We ran r²SCAN+U on Ba2O6PuTa (C2/m) and found that its ΔEf is -3.41 eV/atom.